DFT results

Formula	Space group	System	Theory	Ionization energy [eV]
ordered Sr0.2Ca0.8S (110)	C2/m	slab thickness = 11.4 Å	DFT (r2SCAN)	4.73
AgOF	-	thin film exposing the (010) face, thickness ≈ 10 Å, indices referred to the ordered cell, Au substituted for the outermost Ag	MGGAC	6.18